Calculated properties

Within transition-state theory on r²SCAN+rVV10, Mo(CO)6 adsorbed on a full inhibitor layer of 1-octanethiol (bound by OctSH → C8H17S* + ½ H2; 5.6 per nm²), less one molecule per cell, on pristine TiN(100) (1.78 nm² cell) (remark: not checked against measurements; its electronic state is in doubt; the reference layer relaxed to a lower form; with estimated vibrations) is found to have a log10 of the rate constant of molecular desorption in s⁻¹ (150 °C) of 12.5.
Tetrakis(dimethylamido)hafnium adsorbed on a full inhibitor layer of butanethiol (bound by BuSH → C4H9S* + ½ H2; 5.9 per nm²), less one molecule per cell, on pristine Cu(100) (1.01 nm² cell) was studied in transition-state theory on r²SCAN+rVV10 (remark: not checked against measurements; the reference layer relaxed to a lower form; with estimated vibrations), where its log10 of the rate constant of molecular desorption in s⁻¹ (150 °C) equals 12.4.
Within transition-state theory on HSE06-D3(BJ)//r²SCAN+rVV10, H2 adsorbed on amorphous SiO2 with 4.1 OH per nm², carrying the product of O-H* + WCl5 → O-WCl4* + HCl (1.45 nm² cell) (remark: not checked against measurements; one patch of a glass that a learned potential made; the precursor's own reaction is doubtful; the slab has a lower form) is found to have a log10 of the rate constant of molecular desorption in s⁻¹ (150 °C) of 12.5, a log10 of the rate constant of molecular desorption in s⁻¹ (250 °C) of 12.5, a log10 of the rate constant of molecular desorption in s⁻¹ (350 °C) of 12.5 and a log10 of the rate constant of molecular desorption in s⁻¹ (450 °C) of 12.5.
MoO2Cl2 adsorbed on surface-chlorinated ($\bar{1}$11)-oriented monoclinic HfO$_{2}$ carrying 2.3 terminally bound and 6.9 bridge-bonded Cl per nm² (1.31 nm² cell) was studied in transition-state theory on optB88-vdW//r²SCAN+rVV10 (remark: not checked against measurements; includes the strain of a crowded layer), where its log10 of the rate constant of molecular desorption in s⁻¹ (150 °C) equals 11.6 and its log10 of the rate constant of molecular desorption in s⁻¹ (250 °C) equals 12.5.